First-principles data

With HSE06, we obtain for a vanadium substitutional on Ge in rutile germanium dioxide in #136 (remark: this method missed its lab check) a highest stable charge of 1 e and a lowest stable charge of -1 e.
With r2SCAN on r2SCAN+rVV10 geometries, we obtain for a surface Co atom (bonded to 9 Co, and to Br of the adsorbate; 0.1 Å above the adsorbate-free surface's top heavy atom; one of 6 alike) beside reacted Br2 (split into 2 × Br (on Co)) on adsorbate-free Co (0001) facet (coverage 1.19 × 10¹⁴ cm⁻²) (remark: other products may be lower) a Bader charge of Co (ground state) of 0.09 e, a Bader charge of Co (with the core hole, counting its charge) of -0.03 e, a local spin moment of Co (ground state) of 1.83 μB and a local spin moment of Co (with the core hole) of 0.52 μB.
With LC-ωPBE-D3(BJ)/SMD//B3LYP-D4, we obtain for the aqueous cleavage of the Al-N bond of AlCl2(H2O)-NH2 (a cluster model of AlN) by H3PO4 (3 further explicit waters, etchant at 1 mol/L, a path on which the metal first binds the new group) (remark: this method missed its lab check; includes the metal's uptake of water; the metal may hold too few waters) a Gibbs energy of the product complex relative to the separated reactants (25 °C) of -48.1 kJ/mol.
With r2SCAN+rVV10, we obtain for a C atom (in C5H5Mg; bonded to H, 2 C and Mg; one of 5 alike) of reacted MgCp2 (split into C5H5Mg (on Ir) and C5H5 (on Ir)) on adsorbate-free Ir (111) facet (coverage 0.98 × 10¹⁴ cm⁻²) (remark: other products may be lower) a bond length C-H of 1.08 Å, a bond length C-C of 1.42 Å, a bond length C-Mg of 2.33 Å and a height above the adsorbate-free surface's top heavy atom of 4.3 Å.
With rev-vdW-DF2, we obtain for Ni adatom (on Se face) on free-standing Janus 2H-MoSSe monolayer (remark: not checked against measurements) a formation energy when neutral (from fcc Ni) of 1.96 eV.
Calculations on W diffusing by the vacancy mechanism in Mo3Al in #223 (substitutional on the Mo site, paired with V_Mo) with PBEsol on r2SCAN geometries (remark: not checked against measurements; activation energies built on it missed their lab check) yield a migration barrier (along [100]) of 3.48 eV, a upper bound on the migration barrier (in all three dimensions) of 3.61 eV and a top of the highest hop in which the guest moves (above the lowest guest-vacancy pair) of 3.47 eV.
Calculations on Au diffusing by the vacancy mechanism in titanium monosilicide in #62 (replacing silicon, paired with a silicon vacancy, with b < c < a) with r2SCAN yield a Bader charge of Au (at the transition state) of -1.89 e, a magnetic moment of Au (at the transition state) of 0 μB, a relaxation volume (at the transition state) of 13.6 Å³, a shortest Au-Si distance (at the transition state) of 2.40 Å and a shortest Au-Ti distance (at the transition state) of 2.61 Å.
Calculations on an Au substitutional on Nb (AuNb) in diniobium nitride in #162 with RPBE on r2SCAN geometries (remark: not checked against measurements) yield a solution energy (against bulk Au and bulk Nb) of 3.09 eV.
With HSE06 on r2SCAN geometries, we obtain for a Zn atom (bonded to 5 O; to 4 O without the defect; 3.68 Å from the defect) at an O vacancy (charge +2; the missing O was bonded to 1 In and 3 Zn; nearest metals Zn at 2.4 Å, Zn at 2.5 Å, Zn at 2.7 Å, Zn at 3.1 Å and In at 3.1 Å) in a-In-Zn-O (cation ratio In:Zn = 1:5) (remark: such values missed their lab check; a learned potential made the glass; includes a lasting rearrangement of the glass) a quadrupole coupling C_Q of ⁶⁷Zn of -29.4 MHz.
Calculations on Pt diffusing by the vacancy mechanism in divanadium nitride in #162 (at a V lattice site with a paired V vacancy, rich limits bounded by the pure elements or by spontaneously forming vacancies, no competing compounds included) with PBEsol on r2SCAN geometries (remark: the same calculation in r2SCAN missed its lab check; diffusion in real samples may be far faster) yield an activation energy of diffusion with equilibrium vacancies (V-rich) of 5.25 eV and an activation energy of diffusion with equilibrium vacancies (N-rich) of 3.56 eV.
With r2SCAN, we obtain for a Ga atom (bonded to 4 O; 3.47 Å from the defect) at interstitial H (charge -1; as a hydroxyl; nearest metals Zn at 2.2 Å, Zn at 2.4 Å, Ga at 2.4 Å, Zn at 2.7 Å and Zn at 2.8 Å) in amorphous In-Ga-Zn-O (In:Ga:Zn = 1:3:6) (remark: not checked against measurements; a learned potential made the glass; metals trap two of the electrons, and in HSE06 such forms are almost never as stable as charge +1; includes a lasting rearrangement of the glass; without the cell's charged background, about 0.2 eV higher per unit of positive charge; with the core hole its sign may differ) an initial-state Ga 1s binding-energy shift (relative to its element's mean in the defect-free film) of -0.47 eV and an initial-state Ga 1s binding-energy shift (relative to the same atom without the defect) of 0.13 eV.
Calculations on CC(O)O adsorbed on Rh(100) with rev-vdW-DF2 yield a net Bader charge on the adsorbate of -0.87 e, a work function change on adsorption (one adsorbate per 1.16 nm²) of 0.84 eV and a highest harmonic wavenumber of the adsorbate of 1687 cm-1.